NH2-terminated α-cristobalite SiO2(101) (4.9 NH2/nm²), reaction N-H* + Hf(NEtMe)4 → N-Hf(NEtMe)3* + HNEtMe (Hf(NEtMe)4 = tetrakis(ethylmethylamido)hafnium), 1.63 nm² cell | rev-vdW-DF2//r²SCAN+rVV10 (remark: not checked against measurements; the slab has a lower form; the surface is metastable, as it has a lower form) | adsorbed-product state energy with respect to the isolated reactants: -0.97 eV | ΔEr for non-interacting reactants going to non-interacting products: -0.60 eV | energy cost of desorbing the volatile by-product: 0.37 eV
amorphous HfO2 surface with an OH density of 6.7 nm⁻², reaction Si3H8 → SiH(SiH3)2* + H*, 1.19 nm² cell | HSE06-D3(BJ)//r²SCAN+rVV10 (remark: not checked against measurements; one patch of a glass that a learned potential made) | adsorbed-product state energy with respect to the isolated reactants: 0.05 eV
W(110) (clean surface), reaction SiH2(NEt2)2 → SiH(NEt2)2* + H* (SiH2(NEt2)2 = bis(diethylamino)silane) at a full inhibitor layer of aniline (bound by aniline → C6H6N* + ½ H2; 2.7 per nm²), less one molecule per cell,, 1.48 nm² cell | r²SCAN+rVV10 (remark: not checked against measurements) | adsorbed-product state energy with respect to the isolated reactants: -2.73 eV
TiN(111), with a full layer of NH in the places of the next N, reaction N-H* + Hf(OtBu)4 → N-Hf(OtBu)3* + tBuOH (Hf(OtBu)4 = tetrakis(tert-butoxo)hafnium), 1.47 nm² cell | rev-vdW-DF2//r²SCAN+rVV10 (remark: not checked against measurements; the gaseous product is hardly bound there) | adsorbed-product state energy with respect to the isolated reactants: -0.31 eV